DFT results

Al₄Co₈Nb₃Ti (Pm3̄m) by rSCAN (remark: doubtful: it includes the strain energy of another functional's geometry) => formation energy referenced to the Fm3̄m phases of TiCo₂Al and NbCo₂Al 5.338 meV/atom